Calculated properties

- ZnVP<sub>2</sub>O<sub>7</sub> (space group P-1): hybrid DFT (HSE06) calculated smallest direct band-gap energy E<sub>g</sub>,dir 3.19 eV
- NaAgFeCl4 (space group I212121): hybrid DFT (HSE06) calculated smallest direct band-gap energy E<sub>g</sub>,dir 3.52 eV
- NaTlReBr6 (space group P-31c): hybrid DFT (HSE06) calculated smallest direct band-gap energy E<sub>g</sub>,dir 2.45 eV
- C<sub>8</sub>H<sub>9</sub>N<sub>3</sub>O<sub>2</sub>S<sub>2</sub> (space group P-1): hybrid DFT (HSE06) calculated smallest direct band-gap energy E<sub>g</sub>,dir 3.55 eV, calculated band gap with SOC 3.53 eV
- Mn<sub>3</sub>Sc<sub>3</sub>S<sub>8</sub> (space group C2/m): hybrid DFT (HSE06) calculated smallest direct band-gap energy E<sub>g</sub>,dir 1.16 eV
- Li<sub>2</sub>MgTeSe<sub>4</sub> (space group Imma): hybrid DFT (HSE06) calculated smallest direct band-gap energy E<sub>g</sub>,dir 1.39 eV, calculated band gap with SOC 0.62 eV, calculated min. direct gap (incl. SOC) 1.24 eV
- NaHg<sub>2</sub>InBr<sub>4</sub> (space group P1): hybrid DFT (HSE06) calculated smallest direct band-gap energy E<sub>g</sub>,dir 2.84 eV, calculated band gap with SOC 2.85 eV, calculated min. direct gap (incl. SOC) 2.85 eV
- Ac<sub>2</sub>ScInS<sub>6</sub> (space group P2<sub>1</sub>/c): DFT (r2SCAN) calculated smallest direct band-gap energy E<sub>g</sub>,dir 2.03 eV, calculated band gap with SOC 1.97 eV